Within r²SCAN, Sc4MgHf (space group P4/mmm) is found to have a mean atoms-in-molecules (AIM) charge on Sc of 0.55 e, a mean atoms-in-molecules (AIM) charge on Mg of -0.77 e and a mean atoms-in-molecules (AIM) charge on Hf of -1.45 e. Within r²SCAN, Mg7Ga (space group P-6m2) is found to have a number of 4s electrons per gallium atom in filled states of 1.8, a gallium 4s band centre (filled states only, Fermi level at zero) of -6.07 eV, a number of 4p electrons per gallium atom in filled states of 3.5 and a gallium 4p band centre (filled states only, Fermi level at zero) of -2.65 eV. Within r²SCAN+U, triclinic Bi1 O5 P1 V1 (space group P-1) is found to have a C44 of 40.5 GPa, a C55 of 50.3 GPa, a C66 of 40.9 GPa, a C14 of 9.8 GPa, a C15 of 3.6 GPa and a C16 of 20.1 GPa. Within r²SCAN, monoclinic C4 Sc2 Ta3 (space group C2/m) is found to have an imaginary part of the dielectric constant due to interband transitions at 0.5 eV of 34, an imaginary part of the dielectric constant due to interband transitions at 0.75 eV of 26, an imaginary part of the dielectric constant due to interband transitions at 1 eV of 29, an imaginary part of the dielectric constant due to interband transitions at 1.25 eV of 26, an imaginary part of the dielectric constant due to interband transitions at 1.5 eV of 20 and an imaginary part of the dielectric constant due to interband transitions at 2 eV of 14. monoclinic Ca8 Ga2 Zn1 (space group C2/m) was studied in r²SCAN, where its C46 equals -0.2 GPa. Within r²SCAN+rVV10, tetragonal As1 Na2 Rb1 S4 (space group I-42m) is found to have a bulk modulus of 25 GPa. monoclinic C8H4N2 (space group P21/c) was studied in r²SCAN+rVV10, where its number of 2p electrons per carbon atom in filled states equals 2.7, its mean energy of the filled carbon 2p states measured from the valence band edge equals -4.34 eV, its number of 1s electrons per hydrogen atom in filled states equals 0.7, its mean energy of the filled hydrogen 1s states measured from the valence band edge equals -5.27 eV, its number of 2p electrons per nitrogen atom in filled states equals 3.5 and its mean energy of the filled nitrogen 2p states measured from the valence band edge equals -2.61 eV. Within r²SCAN+rVV10, triclinic C16H20O (space group P-1) is found to have an electron effective mass m* of 37.00 m_0. Within r²SCAN, Sr2Rh3CuSn4 (space group P-4m2) is found to have a ρλ along the worst axis of 36.1 ×10⁻¹⁶ Ω m². Within r²SCAN+rVV10, triclinic C36H24N6O8S4Zn2 (space group P-1) is found to have an electron effective mass parallel to the layers of 18 m_0, a density of states effective mass for electrons of 5.8 m_0, an effective DOS N_c (T = 300 K) of 3.5e+20 per cm³, an energy separation to the next conduction band of 0.11 eV, a hole effective mass m_p* of 11 m_0 and an intralayer hole effective mass of 7.9 m_0. Within r²SCAN, orthorhombic Ag2 Ra1 S4 Si1 (space group I222) is found to have an E_hull of 0.0 meV atom⁻¹, a cohesive energy of 4.01 eV per atom, a calculated density of 5.14 g/cm³ and an energy of formation including the spin-orbit interaction of -1.042 eV per atom. Within r²SCAN, hexagonal Nb1 Se4 Sn2 Ta1 (space group P-6m2) is found to have a total DOS at the Fermi energy calculated with SOC of 0.31 per eV per atom.